DFT results

Compound & Symmetry & Case & Theory & Remark & Result \\
\hline
diamond cubic Si & Fd-3m & V on Si's site, charge -1, 2 unpaired electrons & DFT-HSE06 & from a small supercell, whose images affect the defect strongly & V–Si interatomic distance (4 closest Si neighbours) 2.44 angstrom; V–Si bond-stretching force constant (4 nearest Si neighbours) 8.3 eV/Å² \\
4H-carborundum & No. 186 & vanadium-for-carbon substitution, 4H, C k site, +3 charge state, off-center V, resembling a vacancy–interstitial pair & DFT-PBEsol & from a small supercell, whose images affect the defect strongly & d(V–Si) for the 7th closest Si atom among the neighbours of V and of its initial site 3.46 angstrom; longitudinal spring constant between vanadium and its 7th nearest silicon atom among the neighbors of its relaxed and initial positions -1.5 eV/Å² \\